DFT results

We ran r²SCAN on SrCaZnGeS5 [Pca2_1] and found that its calculated bandgap is 2.4 eV.
When YMnB2 [Pnma] is calculated with GGA-PBEsol, the calculated bandgap is 0.0 eV.